DFT results

An As atom (bonded to 3 H, and to Zn of the surface) of intact adsorbed AsH3 on bare, unpassivated amorphous InGaZnO4 (coverage 0.86 × 10¹⁴ cm⁻²) was studied in r2SCAN ΔSCF on r2SCAN+rVV10 geometries (remark: not checked against measurements; one small patch, and a learned potential made the glass), where its As 3d5/2 chemical shift referenced to the arsenic atom bonded to 3 H in the free AsH3 molecule equals 0.72 eV, its initial-state component of the As 3d5/2 binding energy shift with respect to As coordinated by 3 H atoms in gaseous AsH3 equals 2.33 eV and its core-hole screening part of the As 3d5/2 CLS relative to As coordinated to 3 H in an isolated AsH3 molecule equals -1.61 eV. Within r²SCAN, wurtzite AlN with 8.33% Ca and 8.33% Ti on the cation sublattice (0 GPa, Al40Ca4Ti4N48 quasirandom supercell, single configuration, one polar domain) (remark: the same calculation in r2SCAN+rVV10 missed its lab check) is found to have a d33 of 7.8 pm/V, a d31 of -3.0 pm/V, a d15 of -2.9 pm/V and a d33,f of a substrate-clamped film along the c axis of 5.45 pm/V. perovskite SrHfO3 with 2 Ta for Hf and 1 Sr vacancy in 8 formula units (lowest arrangement found, stress-free, space group P1, pseudocubic axes a ≤ b ≤ c) was studied in DFT-LDA (remark: not checked against measurements; includes local shifts around the defects), where its average polar displacement of Hf along a equals 0.002 angstrom, its b component of the average Hf polar displacement equals 0.007 angstrom and its average polar displacement of Hf along c equals 0.021 angstrom. the reaction Cu(Cp)* + H* → Cu* + CpH* on Cu(111) was studied in RPBE//rev-vdW-DF2 (remark: this method puts whole depositions too far uphill), where its reaction energy with each species adsorbed separately equals 1.02 eV. the gas-phase dissociative ionization e⁻ + SnF4(SMe2) → SnF3(SMe2) + F⁺ + 2 e⁻ was studied in r2SCAN-D4//ωB97X-D3(BJ) (remark: not checked against measurements), where its thermochemical onset at 0 K equals 22.14 eV. The reaction SiH2Cl2(g) → SiH2Cl* + Cl* (dissociative adsorption) at two bonded surface atoms (bare Ge and bare Ge) on otherwise H-terminated Ge(110) (surface cell area 1.36 nm²) was studied in transition-state theory on r2SCAN+rVV10 (remark: this method missed its lab check on barriers), where its log rate (base 10, s⁻¹ per free site) with the gas at 1 Torr as the initial state, at 300 °C equals -0.1, its log rate (base 10, s⁻¹ per free site) with the gas at 1 Torr as the initial state, at 400 °C equals 0.1, its log rate (base 10, s⁻¹ per free site) with the gas at 1 Torr as the initial state, at 500 °C equals 0.2, its log₁₀ of the first-order rate constant for reaction from the adsorbed state, in s⁻¹, at 300 °C equals 8.0, its log₁₀ of the first-order rate constant for reaction from the adsorbed state, in s⁻¹, at 400 °C equals 8.5 and its log₁₀ of the first-order rate constant for reaction from the adsorbed state, in s⁻¹, at 500 °C equals 8.9. The initial uptake of bis(ethylcyclopentadienyl)ruthenium with no inhibitor on Ru(0001), with a quarter layer of O in hcp hollows (2×2) versus methylated amorphous SiO2 (a model of SiOCH), with 2.8 Si-CH3 and 1.4 OH per nm² (gas-phase precursor at a pressure of 10 Pa) was studied in transition-state theory on optB88-vdW//r2SCAN+rVV10 (no better than guessing on published processes) (remark: r2SCAN+rVV10 missed its lab check on sticking probabilities; first steps on ideal surfaces, not a film's selectivity; one patch of a glass that a learned potential made; the slab may have a lower form; this approach missed its lab check on selectivity; uptake on O-covered Ru may be too high; uptake on SiOCH may be too high), where its log10 of the uptake rate on O-covered Ru over that on SiOCH (250 °C) equals 14.7 and its log10 of the uptake rate on O-covered Ru over that on SiOCH (350 °C) equals 12.4. Within transition-state theory on optB88-vdW//r2SCAN+rVV10, the reaction Hf(NMe2)4 → HfC8H24N4(H)* (in which the surface's O-H bond parts, with what it took from the surface in brackets; Hf(NMe2)4 = tetrakis(dimethylamido)hafnium) at a full inhibitor layer of acetylacetone (enol) (bound by Hacac + OH* → C5H7O2* + H2O; 3.3 per nm²) on a-HfO2 with an OH site density of 6.7 sites/nm² (supercell area 1.19 nm², p_gas = 10 Pa) (remark: not checked against measurements; one patch of a glass that a learned potential made; the product can fall back, so it assumes a further step that takes 1 s; with estimated vibrations) is found to have a log10(net TOF / s⁻¹) at 150 °C, without competing reactions of -14.4, a log10(net TOF / s⁻¹) at 250 °C, without competing reactions of -15.6 and a log10(net TOF / s⁻¹) at 350 °C, without competing reactions of -16.5. Within RPBE//rev-vdW-DF2, SiH2Br adsorbed on C49 TiSi2(021) with Si termination (a < c < b setting) (remark: the same calculation in rev-vdW-DF2 missed its lab check) is found to have a formation energy relative to SiH4(g), HBr(g) and H2(g) of -1.05 eV. Within CCSD(T)//ωB97X-D3(BJ), gaseous SO2Cl (name: chlorodioxosulfur) (remark: not checked against measurements) is found to have a vertical ionization energy of 10.89 eV, an adiabatic ionisation potential (AIP) of 9.86 eV, an EA (vertical) of 3.18 eV and a vertical detachment energy of the anion of 4.62 eV. the aqueous hydrolysis of the silicon model compound Si(SiH3)(OH)F-SiH3 at the Si-Si bond (in neat water with 3 additional explicit waters, associative route) was studied in ωB97M-V/C-PCM//B3LYP-D4 (remark: this method missed its lab check), where its ΔG‡(25 °C, largest rise from reactants or any earlier minimum) equals 90.5 kJ mol⁻¹ and its log₁₀(k_TST/s⁻¹) per bond (pure H₂O, 25 °C) equals -3.1. polar orthorhombic (Pca21) Hf0.5Zr0.5O2 with Ta on 3.12% of the cation sites and N on 1.56% of the anion sites (0 GPa, one Zr16Hf15TaO63N quasirandom supercell, spatially uniform +P to −P switching, cross-plane oxygen motion through Pbcm) was studied in r2SCAN+rVV10, where its V_TS per cation equals 32.66 Å3 and its calculated E_gap (at the transition state) equals 4.08 eV. Within transition-state theory on r2SCAN+rVV10 (no better than guessing on published processes), the initial uptake of HfCl4 after the inhibitor bis(dimethylamino)dimethylsilane (100 Pa; a layer with a one-molecule gap in each cell wherever it stays) on clean platinum (111) versus OH-terminated amorphous SiO2 (4.1 OH/nm²) (gas-phase precursor at a pressure of 10 Pa) (remark: this method missed its lab check on sticking probabilities; first steps on ideal surfaces, not a film's selectivity; one patch of a glass that a learned potential made; the slab has a lower form; this approach missed its lab check on selectivity; uptake on Pt(111) may be too high; uptake on SiO2 may be too high) is found to have a log10 uptake rate on Pt(111) minus log10 uptake rate on SiO2 at 150 °C of 0.1, a log10 uptake rate on Pt(111) minus log10 uptake rate on SiO2 at 250 °C of 0.5 and a log10 uptake rate on Pt(111) minus log10 uptake rate on SiO2 at 350 °C of 1.1. Within HSE06-D3(BJ)//r2SCAN+rVV10 with a ωB97M-V cluster correction, the etch step (*O)3Si(CH3) + HF(g) + H2O(g) → (*O)2SiF(CH3) + *OH + H2O(g) (HF breaking the Si-O back bond, with H2O as the proton's relay) on non-crystalline SiO2 carrying 4.1 Si-CH3 moieties per nm² (initial d(Si-O) = 1.61, 1.64, 1.66 Å and d(Si-C) = 1.84 Å at the reacting Si, 1.66 Å bond broken, cell area 1.45 nm²) (remark: r2SCAN+rVV10 missed its lab check on barriers; may include the release of crowding strain; one patch of a glass that a learned potential made; one site of one small amorphous model) is found to have an E_act (adsorbed reactants → TS) of 1.13 eV, an E(TS) − E(separated reactants) of 0.10 eV and an E(TS) − E(adsorbed products) of 2.29 eV. Within rev-vdW-DF2, the splitting of adsorbed SiH2I into adsorbed SiHI and one hydrogen adatom on the silicon-terminated (210) face of TiSi (axis lengths b < c < a) is found to have a Si-H bond length in the transition state (breaking bond) of 1.72 angstrom, an imaginary frequency of the transition state (magnitude, rigid slab) of 145 1/cm, a net adsorbate charge at the transition state from Bader analysis of -0.64 e and a ZPE difference between transition state and initial state of -0.04 eV. Within r2SCAN+rVV10, a surface Ta atom (bonded to 5 N, and to F of the adsorbate; 0.5 Å below the adsorbate-free surface's top heavy atom) beside reacted HF (split into F (on Ta) and H (on Ta)) on distorted, bare (100) slab of cubic TaN (coverage 0.65 × 10¹⁴ cm⁻²) (remark: the thin slab distorts; the surface is metastable, as it has a lower form; other products may be lower) is found to have a shortest Ta–N bond of 2.19 angstrom, a longest Ta–N bond length of 2.34 angstrom and a Ta–F bond length to the adsorbate of 1.90 angstrom.